Computed values

G0W0@ωB97X-D3(BJ)//ωB97X-D3(BJ) run on gaseous SnMe3(SMe), name: (methanethiolato)trimethyltin (remark: not checked against measurements) finished: IE of occupied level 8, numbered from the top with degenerate levels merged = 15.4 eV, IE of occupied level 9, numbered from the top with degenerate levels merged = 19.8 eV, IE of occupied level 10, numbered from the top with degenerate levels merged = 22.0 eV, IE of occupied level 11, numbered from the top with degenerate levels merged = 22.5 eV, IE of occupied level 12, numbered from the top with degenerate levels merged = 23.9 eV
G0W0@ωB97X-D3(BJ)//ωB97X-D3(BJ) run on gaseous Al(acac)3, name: tris(acetylacetonato)aluminium (remark: not checked against measurements) finished: IE of occupied level 8, numbered from the top with degenerate levels merged = 12.8 eV, IE of occupied level 9, numbered from the top with degenerate levels merged = 13.4 eV, IE of occupied level 10, numbered from the top with degenerate levels merged = 13.7 eV, IE of occupied level 11, numbered from the top with degenerate levels merged = 14.2 eV, IE of occupied level 12, numbered from the top with degenerate levels merged = 14.3 eV, IE of occupied level 13, numbered from the top with degenerate levels merged = 14.4 eV
G0W0@ωB97X-D3(BJ)//ωB97X-D3(BJ) run on gaseous InCl3(NH3), name: amminetrichloroindium (remark: not checked against measurements) finished: IE of occupied level 8, numbered from the top with degenerate levels merged = 23.8 eV, IE of occupied level 9, numbered from the top with degenerate levels merged = 24.4 eV, IE of occupied level 10, numbered from the top with degenerate levels merged = 25.5 eV, IE of occupied level 11, numbered from the top with degenerate levels merged = 25.7 eV, IE of occupied level 12, numbered from the top with degenerate levels merged = 25.9 eV, IE of occupied level 13, numbered from the top with degenerate levels merged = 30.4 eV
G0W0@ωB97X-D3(BJ)//ωB97X-D3(BJ) run on gaseous Al(CF3)3, name: tris(trifluoromethyl)aluminium (remark: not checked against measurements) finished: IE of occupied level 8, numbered from the top with degenerate levels merged = 20.5 eV, IE of occupied level 9, numbered from the top with degenerate levels merged = 23.8 eV, IE of occupied level 10, numbered from the top with degenerate levels merged = 38.4 eV, IE of occupied level 11, numbered from the top with degenerate levels merged = 40.8 eV
G0W0@ωB97X-D3(BJ)//ωB97X-D3(BJ) run on gaseous AlCl2(NHtBu), name: (tert-butylamido)dichloroaluminium (remark: not checked against measurements) finished: IE of occupied level 8, numbered from the top with degenerate levels merged = 13.4 eV, IE of occupied level 9, numbered from the top with degenerate levels merged = 13.6 eV, IE of occupied level 10, numbered from the top with degenerate levels merged = 14.2 eV, IE of occupied level 11, numbered from the top with degenerate levels merged = 14.4 eV, IE of occupied level 12, numbered from the top with degenerate levels merged = 15.0 eV, IE of occupied level 13, numbered from the top with degenerate levels merged = 15.5 eV